| compound | space group | system | theory | cell volume per atom [Å³ per atom] |
|---|---|---|---|---|
| Sb2S2Te | R-3m | - | r²SCAN+D3(BJ) | 26.8 |
| ordered AlAs0.5Sb0.5 | No. 115 | biaxial ε∥ = +2.4%, (001) plane | SCAN+rVV10 | 26.5 |